DFT results

Within r2SCAN, FeB3 (C2/m) is found to have an elastic shear modulus of 151 GPa and a modulus of elasticity in tension of 379 GPa.

Ti2TcNi2Ga (P-3m1) was studied in r2SCAN, where its elastic shear modulus equals 65 GPa and its modulus of elasticity in tension equals 175 GPa.

Bi2OF4 (C2/c) was studied in r²SCAN+rVV10, where its elastic shear modulus equals 32 GPa and its modulus of elasticity in tension equals 83 GPa.

In2Al4O9 (P-3c1) was studied in r2SCAN, where its elastic shear modulus equals 109 GPa and its modulus of elasticity in tension equals 282 GPa.

MoHg7As7P6 (R3) was studied in r2SCAN, where its elastic shear modulus equals 9 GPa and its modulus of elasticity in tension equals 24 GPa.

Within r2SCAN, Li3Au2Ge2 (R-3m) is found to have an elastic shear modulus of 31 GPa and a modulus of elasticity in tension of 79 GPa.

Cu2BeSiS4 (I-42m) was studied in r2SCAN, where its elastic shear modulus equals 45 GPa and its modulus of elasticity in tension equals 117 GPa.

VRu3Ir2 (Cmcm) was studied in r2SCAN, where its elastic shear modulus equals 195 GPa and its modulus of elasticity in tension equals 489 GPa.

Within r²SCAN+rVV10, KHf3O2N2 (R-3m) is found to have an elastic shear modulus of 96 GPa and a modulus of elasticity in tension of 243 GPa.

Be18ScHf17NbTe18 (Pmm2) was studied in r2SCAN, where its elastic shear modulus equals 31 GPa and its modulus of elasticity in tension equals 77 GPa.

Ba9Pd6O2 (R-3) was studied in PBEsol, where its elastic shear modulus equals 12 GPa and its modulus of elasticity in tension equals 33 GPa.

ZrCrGe (Pnma) was studied in r2SCAN, where its elastic shear modulus equals 77 GPa and its modulus of elasticity in tension equals 190 GPa.

Within r²SCAN+rVV10, Pt2Ga3 (P-3m1) is found to have an elastic shear modulus of 48 GPa and a modulus of elasticity in tension of 130 GPa.

Within r2SCAN, TbIrP (I41md) is found to have an elastic shear modulus of 51 GPa and a modulus of elasticity in tension of 138 GPa.

WOs3Ir3 (P63/m) was studied in r2SCAN, where its elastic shear modulus equals 239 GPa and its modulus of elasticity in tension equals 596 GPa.

Within r²SCAN+rVV10, Cu2ReBr6 (P21/c) is found to have an elastic shear modulus of 17 GPa and a modulus of elasticity in tension of 44 GPa.

Co2Au3Al3 (P4/mmm) was studied in r2SCAN, where its elastic shear modulus equals 51 GPa and its modulus of elasticity in tension equals 139 GPa.

NaFeTiO4 (Pmc21) was studied in r²SCAN+U, where its elastic shear modulus equals 85 GPa and its modulus of elasticity in tension equals 215 GPa.

Within r²SCAN+D4, ScBr2 (P63/mmc) is found to have an elastic shear modulus of 14 GPa and a modulus of elasticity in tension of 36 GPa.

Within r²SCAN+rVV10, CuIn3P2Te2 (P-4m2) is found to have an elastic shear modulus of 27 GPa and a modulus of elasticity in tension of 70 GPa.

In3VO7 (R3m) was studied in r2SCAN, where its elastic shear modulus equals 27 GPa and its modulus of elasticity in tension equals 74 GPa.

Within r2SCAN, Mn4SiBi2 (I4/mcm) is found to have an elastic shear modulus of 28 GPa and a modulus of elasticity in tension of 71 GPa.

TiW4C5 (P63/mmc) was studied in r2SCAN, where its elastic shear modulus equals 274 GPa and its modulus of elasticity in tension equals 660 GPa.

Sr2Zr2V2O11 (R32) was studied in r2SCAN, where its elastic shear modulus equals 32 GPa and its modulus of elasticity in tension equals 86 GPa.